* wurtzite-stannite ZnCu2GeS4 [Pmn21], tellurium at the sulfur position (site 2 of 3), 1 out of 16: DFT-HSE06 calculated widest gap near the Fermi level 1.523 eV, calculated gap between filled and empty levels 1.523 eV; vs lab value: undoped ZnCu2GeS4 (wurtz-stannite, Pmn21): band gap 2.14 eV (indirect, E parallel to b, extrapolated to 0 K, polarised optical absorption)
* tetragonal chromium manganese silicide (CrMn2Si) [P4/mmm]: DFT-PBEsol volume 10.6 Å³ per atom
* hexagonal titanium iron aluminum silicide (Ti3FeAl3Si2) [P-62m], vanadium at the titanium position, dopant: V, 16.7%: DFT-PBEsol density of states within about 0.4 eV of the Fermi level 0.728 states/eV per atom
* Zr2TiCu intermetallic, (110)-oriented film, around 11 angstroms thick, outermost copper swapped out for manganese: optB88-vdW calculated band gap 0.00 eV
* Mg2Cd3Se2Te3 [Imm2]: PET-MAD-S 1.6+D3(BJ) (machine-learned potential) lowest optical phonon at the zone centre (negative if imaginary) 29.10 cm⁻¹
* monoclinic Y5TeSe5 [C2/m]: DFT-PBEsol (remark: without LO-TO splitting) highest zone-center phonon 248 cm⁻¹
* hexagonal SnGe2C [P-6m2], neutral tin-site vacancy, 32 atoms/cell: DFT-r2SCAN largest shift of a host atom 0.288 Å
* trigonal TaHf2S4Te2 [P3m1], selenium at the tellurium position (next to 3 Ta), 1 out of 8: DFT (LDA) density of states within about 0.4 eV of the Fermi level 0.362 states/eV per atom
* monoclinic lanthanum yttrium lutetium nitride (LaY2Lu3N6) [C2/m]: WC (remark: doubtful: it includes the strain energy of another functional's geometry) formation energy -2.04 eV per atom
* Sc3Pt2Au [P4/mmm], neutral Au-on-Pt antisite, 24-atom cell, from the pure elements: TM (remark: doubtful: it includes the strain energy of another functional's geometry) formation energy 0.78 eV
* rutile GeO2 [P42/mnm], beryllium at the germanium position, 1 out of 8: DFT-r2SCAN (remark: doubtful: the moment doesn't fit the electron count, so bands are partly filled on this k-mesh) net spin moment of the cell 1.656 μB, largest spin moment on one atom 0.207 μB
* Ga2TeSe [C2/m], sheet, 1 layer: rVV10 electron effective mass 0.16 electron masses
* monoclinic MgB2F8 [C2/m]: HSE06+D3(BJ) calculated widest gap near the Fermi level 10.79 eV, calculated gap between filled and empty levels 10.79 eV
* cubic MgGa2 intermetallic [Fd-3m], neutral magnesium-site vacancy, 48-atom supercell, Ga-rich conditions: DFT-r2SCAN formation energy 0.40 eV
* orthorhombic ordered Ba0.5Sr0.5Ge [Pmc21], neutral strontium-site vacancy, 32 atoms/cell: DFT-r2SCAN mean outward shift of the defect site's first shell of neighbours 0.095 Å, largest shift of a host atom 0.193 Å
* monoclinic rubidium potassium selenide (RbKSe5) [Cm], (010) surface, thickness t = 12.6 Å: DFT-r2SCAN surface energy 0.27 J/m²
* YRhZn4 [F-43m]: DFT-PBEsol electron effective mass 0.81 electron masses
* Ca2InGaN2 [P4mm], Al substituting for Ga, 1 in 4: vdW-DF-C09 density of states within about 0.4 eV of the Fermi level 0.115 states/eV per atom
* tetragonal AmOCl(100) slab [P4/nmm], thickness t = 7.9 Å: DFT-HSE06 magnetic moment 2.00 μB per atom
* Sc2CrCo3 [C2/m]: DFT-PBEsol volume 13.3 Å³ per atom
* monoclinic Co2Pt2NiAl intermetallic [C2/m]: DFT-HSE06 calculated band gap 0.00 eV
* hexagonal Y3Ni2AuIn3 intermetallic [P-62m], (10-10) surface, thickness t = 13.0 Å: DFT-r2SCAN (remark: doubtful) density of states within about 0.2 eV of the Fermi level 0.692 states/eV per atom
* cubic Li2NiIn intermetallic [F-43m], (110) surface, thickness t = 10.8 Å: r2SCAN+rVV10 (remark: doubtful: it includes the strain energy of another functional's geometry) surface energy 1.08 J/m²
* AlTi2C MAX phase [P63/mmc], platinum at the aluminum position, 1 out of 8: r2SCAN-L density of states within about 0.4 eV of the Fermi level 0.510 states/eV per atom
* cobalt selenide (CoSe2), (100)-oriented film, around 9 angstroms thick, outermost selenium swapped out for tellurium: DFT (LDA) work function 4.84 eV
* monoclinic zirconium platinum selenide (ZrPtSe4) [C2/m], neutral platinum self-interstitial, 36-atom supercell, elemental reference states: rVV10 formation energy 0.65 eV
* tetragonal LaPd4In2 intermetallic [I4/mmm], (101) surface, thickness t = 8.7 Å: DFT-HSE06 density of states within about 0.2 eV of the Fermi level 0.343 states/eV per atom
* Cu3V2O8 [P21/c], Ru substituting for V, 1 in 4: SOGGA11 (remark: not the ground state; doubtful: the moment doesn't fit the electron count, so bands are partly filled on this k-mesh) net spin moment of the cell 2.576 μB, largest spin moment on one atom 0.516 μB
* orthorhombic Mn2SeSO8 [Amm2]: DFT-r2SCAN magnetic moment 0.83 μB per atom
* trigonal calcium yttrium nickel arsenide (CaYNi2As2) [P-3m1], antimony at the arsenic position, dopant: Sb, 12.5%: DFT-r2SCAN density of states within about 0.4 eV of the Fermi level 0.494 states/eV per atom
* tetragonal tantalum molybdenum carbide (Ta3Mo3C4) [P4mm], neutral tantalum-site vacancy (site 2 of 3), 40-atom supercell, elemental reference states: DFT-r2SCAN formation energy 4.00 eV
* Nb2W3Mo4 [P-3m1], (11-20) surface, 6.7 Å film: DFT-r2SCAN work function 4.72 eV